Calculated properties

Within hybrid DFT (HSE06), a Si vacancy near the interface of HfSiO4 on Si(001) (1.8 Å into the Si from interface 1, the upper (001) face of Si against HfSiO4, at a site bonded to 4 Si) (remark: one site in one model; the defect moves or rebonds away from this site; includes a wider rearrangement of the stack; not converged with the cell's size; this method missed its lab check) is found to have an E(0/-2) − E_V, with E_V of Si of 0.88 eV, a trap level depth E_c − E_t for the 0/-2 transition, relative to E_c of silicon of 0.24 eV, a (0/-2) charge transition level above the VBM of amorphous HfSiO₄ of 3.66 eV and an E_CBM(a-HfSiO₄) − ε(0/-2) of 2.24 eV.